Ga3N2As (I-4m2) was studied in LDA, where its DOS within ~0.2 eV of EF equals 0.087 states/eV per atom.
MnCoAsBr (P3m1) (at a pressure of 4 GPa) was studied in AM05, where its DOS within ~0.2 eV of EF equals 0.750 states/eV per atom, its average Fermi velocity equals 2.252 10⁵ m/s, its spin polarization ratio near the Fermi energy equals -21.77 % and its maximum local spin moment equals 2.869 μ_B.
RuNiSi4 (P4/mmm) (under biaxial strain of +3% in the (110) plane) was studied in PBEsol, where its DOS within ~0.2 eV of EF equals 0.356 states/eV per atom.
Gd2NiAlO6 (P4/mmm) (at 4.5 GPa) was studied in PBE, where its DOS within ~0.2 eV of EF equals 0.099 states/eV per atom and its spin polarization ratio near the Fermi energy equals 0.69 %.